First-principles data

DFT (PBEsol) predicts that the band of the O-C stretch of CH2 bonded to C and O (mixed with the skeletal bend at CH2 bonded to C and O; rock of CH2 bonded to C and O; the lower in wavenumber of 2 such; one mode per cell) at the reacting site after the step O-HfCl3* + glycol → O-HfCl2(OCH2CH2OH)* + HCl (earlier: HfCl4 binds at O-H and loses Cl as HCl) on α-cristobalite SiO2(101) with a single-silanol density of 4.9 nm⁻² (cell area 1.6 nm²) (remark: such values missed their lab check in r2SCAN+rVV10; another conformer than in r2SCAN+rVV10; the product may have lower forms) has a wave number (harmonic) of 1017 cm⁻¹.